Simulation summary

1. interstitial H near the interface of nitrided SiO2 on Si0.75Ge0.25(110) strained to Si, 9.5 Å inside the Si₀.₇₅Ge₀.₂₅ from interface no. 1, bonded to 2 Si for the +1 charge state, to 1 Si for the -1 charge state: HISS (remark: one site in one model; a metastable level in HSE06; the same calculation in HSE06 missed its lab check) thermodynamic charge-state transition energy (+1/0) from the valence band top of Si₀.₇₅Ge₀.₂₅ 0.96 eV, thermodynamic charge-state transition energy (0/-1) from the valence band top of Si₀.₇₅Ge₀.₂₅ 0.55 eV